Within DFT-r2SCAN, amorphous As5Se68S27 (remark: a learned potential made the glass) is found to have a static dielectric constant of 7.04. Within DFT-r2SCAN, (Ta2O5)0.5(La2O3)0.25(Nb2O5)0.25 glass (remark: a learned potential made the glass) is found to have a static dielectric constant of 20.5. Within r2SCAN with HSE06's shift, amorphous Ge9S50Te41 (remark: a learned potential made the glass; this method failed a lab check: Tauc gap, between like materials) is found to have a calculated Tauc gap of 0.930 eV. non-crystalline Co89Hf11 (at.%) was studied in DFT-r2SCAN (remark: a learned potential made the glass), where its density equals 9.996 g/cm³, its mean coordination equals 12.6, its mean bond length equals 2.578 Å and its formation energy equals 0.00298 eV/atom. Within DFT-r2SCAN, non-crystalline Fe75P25 (remark: a learned potential made the glass) is found to have a density of 7.026 g/cm³, a mean coordination of 12.1, a mean bond length of 2.553 Å and a formation energy of -0.150 eV/atom. Within r2SCAN+rVV10, (HfO2)0.788(Al2O3)0.212 glass (remark: a learned potential made the glass) is found to have a density of 7.683 g/cm³, a Young's modulus of 156 GPa, a mean coordination of the cations of 5.75, a mean bond length of 2.020 Å and a formation energy of -3.56 eV/atom. C glass (density 3.149 g/cm³) was studied in r2SCAN+rVV10 (remark: a learned potential made the glass), where its Young's modulus equals 759 GPa, its mean coordination equals 3.76, its mean bond length equals 1.534 Å, its formation energy equals 0.601 eV/atom and its pressure equals 2.3 GPa. Within r2SCAN with HSE06's shift, Ga9Ge36Se55 glass (at.%) (remark: a learned potential made the glass) is found to have a refractive index at 1550 nm of 3.001. Within r2SCAN+rVV10, (TiO2)0.93(Bi2O3)0.07 glass (remark: a learned potential made the glass) is found to have a density of 4.798 g/cm³, a Young's modulus of 116 GPa, a mean coordination of the cations of 5.89, a mean bond length of 2.016 Å and a formation energy of -3.09 eV/atom. Sb50Se30Ge20 glass was studied in r2SCAN+rVV10 (remark: a learned potential made the glass), where its density equals 5.537 g/cm³, its Young's modulus equals 30.1 GPa, its mean coordination equals 3.00, its mean bond length equals 2.697 Å and its formation energy equals -0.00333 eV/atom. SiO0.88N0.75 glass was studied in DFT-r2SCAN (remark: a learned potential made the glass), where its static dielectric constant equals 5.50. Within r2SCAN with HSE06's shift, amorphous As26Ge20Te49Se5 (remark: a learned potential made the glass) is found to have a refractive index at 1550 nm of 3.993. non-crystalline W65B35 (at.%) was studied in DFT-r2SCAN (remark: a learned potential made the glass), where its density equals 16.19 g/cm³, its mean coordination equals 11.5, its mean bond length equals 2.622 Å and its formation energy equals 0.0529 eV/atom. Within r2SCAN with HSE06's shift, SiO0.69N0.88 glass (remark: a learned potential made the glass) is found to have a calculated Tauc gap of 4.83 eV and a refractive index at 633 nm of 1.821. Within r2SCAN+rVV10, As30Te30Ge20Sb20 glass (remark: a learned potential made the glass) is found to have a density of 5.423 g/cm³, a Young's modulus of 26.3 GPa, a mean coordination of 2.94 and a formation energy of 0.0779 eV/atom. amorphous Si64B36 oxide was studied in DFT-r2SCAN (remark: a learned potential made the glass), where its static dielectric constant equals 3.58. Te50Ge40Se10 glass was studied in DFT-r2SCAN (remark: a learned potential made the glass), where its static dielectric constant equals 27.1. (La2O3)0.439(TiO2)0.561 glass was studied in r2SCAN with HSE06's shift (remark: a learned potential made the glass), where its calculated Tauc gap equals 4.57 eV and its refractive index at 633 nm equals 2.142. Ge16Te60Se24 glass (at.%) was studied in r2SCAN with HSE06's shift (remark: a learned potential made the glass), where its refractive index at 1550 nm equals 3.676. (Al2O3)0.328(Y2O3)0.291(SiO2)0.3(TiO2)0.081 glass was studied in DFT-HSE06 (remark: a learned potential made the glass), where its calculated gap with tail states equals 4.82 eV. Ge10Sb35Te22Se33 glass (at.%) was studied in r2SCAN+rVV10 (remark: a learned potential made the glass), where its density equals 5.396 g/cm³, its Young's modulus equals 19.6 GPa, its mean coordination equals 2.68, its mean bond length equals 2.698 Å and its formation energy equals -0.0879 eV/atom. (HfO2)0.857(Ta2O5)0.114(La2O3)0.029 glass was studied in r2SCAN with HSE06's shift (remark: a learned potential made the glass), where its calculated Tauc gap equals 5.05 eV and its refractive index at 633 nm equals 2.093. Within r2SCAN+rVV10, amorphous As17Se40Te23S20 (remark: a learned potential made the glass) is found to have a density of 4.401 g/cm³, a Young's modulus of 15.1 GPa, a mean coordination of 2.20, a mean bond length of 2.447 Å and a formation energy of 0.0481 eV/atom. Ge15Te51Se34 glass (at.%) was studied in r2SCAN with HSE06's shift (remark: a learned potential made the glass), where its refractive index at 1550 nm equals 3.538. Si0.63Mg0.37O0.97N0.44 glass was studied in r2SCAN+rVV10 (remark: a learned potential made the glass), where its density equals 2.803 g/cm³, its Young's modulus equals 130 GPa, its mean coordination of the cations equals 4.25, its mean bond length equals 1.829 Å and its formation energy equals -2.36 eV/atom. Within r2SCAN+rVV10, As33Te30Se37 glass (at.%) (remark: a learned potential made the glass) is found to have a density of 4.937 g/cm³, a Young's modulus of 16.9 GPa, a mean coordination of 2.38, a mean bond length of 2.542 Å and a formation energy of 0.0343 eV/atom. Within r2SCAN with HSE06's shift, Si16C26O10H48 glass (at.%, density 2.254 g/cm³) (remark: a learned potential made the glass; this method failed a lab check: refractive index) is found to have a refractive index at 633 nm of 1.957. Within DFT-r2SCAN, (La2O3)0.376(Nb2O5)0.266(Ta2O5)0.193(HfO2)0.165 glass (remark: a learned potential made the glass) is found to have a static dielectric constant of 23.0. amorphous Sb40Ge20Sn10Se30 was studied in r2SCAN with HSE06's shift (remark: a learned potential made the glass), where its refractive index at 1550 nm equals 5.114. Within r2SCAN+rVV10, (Al2O3)0.391(SiO2)0.438(P2O5)0.094(B2O3)0.078 glass (remark: a learned potential made the glass) is found to have a density of 2.494 g/cm³, a Young's modulus of 84.9 GPa, a mean coordination of the cations of 4.09, a mean bond length of 1.679 Å and a formation energy of -2.94 eV/atom. Al0.65Si0.35O0.77N0.6 glass was studied in r2SCAN+rVV10 (remark: a learned potential made the glass), where its density equals 3.025 g/cm³, its Young's modulus equals 176 GPa, its mean coordination of the cations equals 4.26, its mean bond length equals 1.801 Å and its formation energy equals -2.23 eV/atom. amorphous Ga28As22Sb5Se45 was studied in r2SCAN with HSE06's shift (remark: a learned potential made the glass; this method failed a lab check: Tauc gap, between like materials), where its calculated Tauc gap equals 1.35 eV.